Calculated properties

Formula & Space group & System & Method & Remark & Result \\
\hline
scheelite-type holmium orthovanadate & - & ion: H, by: interstitial, directions: 3 & HSE06 (on a learned potential's structures, which DFT didn't relax again where its forces were small, with any size correction from that potential's own relaxations, and in HSE06's lattice) & - & HSE06 hydrogen interstitial migration energy for three-dimensional diffusion 0.61 eV \\
HgZn$_{15}$Ga$_2$Al$_2$S$_{16}$Cl$_{12}$ & P$\bar{4}$ & - & DFT-HSE06 & - & calculated E$_{gap}$ with SO coupling 2.70 eV \\
K$_3$SeF & Pnma & - & DFT-HSE06 & - & calculated band gap 3.23 eV \\
Sc4Zr9S24 & P-31m & (10-11) surface & r2SCAN+rVV10 & - & specific surface energy 0.57 J/m2 \\
LiY$_7$Cu$_{16}$O$_{32}$ & P2 & - & DFT-HSE06 & the magnetic order is undecided & site magnetic moment (max.) 0.71 μ_B; μ$_{0M}$ 0.12 T; energy gain of the FM state over the most stable alternative spin configuration -0.2 meV per magnetic atom \\
Ba7Ta8O24 & P-3m1 & - & DFT-r2SCAN & - & bulk modulus B 159 GPa \\
In$_3$AlS$_6$ & R3 & - & DD-r2SCANH with spin-orbit coupling & - & DD-r2SCANH minimum direct gap minus fundamental gap 0.18 eV \\
Zr$_6$Ge$_2$Si & P$\bar{6}$2m & oxygen in an interstitial position (O$_{\mathrm{i}}$) & DFT-r2SCAN & - & E$_b$ of one added O atom 4.37 eV; ΔV on adding one O atom 6.6 Å³; net cell magnetic moment change ΔM for one added O atom 0.00 μ_B \\
Zr6Pd2Zn & I4/mmm & (110) surface & DFT-r2SCAN & - & specific surface energy 1.81 J/m2 \\
bismuth tantalate (BiTaO$_4$) & P$\bar{1}$ & (1$\bar{1}$0) surface plane & DFT-r2SCAN & - & specific surface energy 0.79 J/m2 \\
Ga$_5$Al$_3$GeO$_{14}$(40$\bar{3}$) surface & Cm & - & DFT-r2SCAN & may be polar & specific surface energy 1.50 J/m2 \\
CuAl2VN4 & I-42m & - & DD-r2SCANH with spin-orbit coupling & - & DD-r2SCANH minimum direct gap minus fundamental gap 0.18 eV \\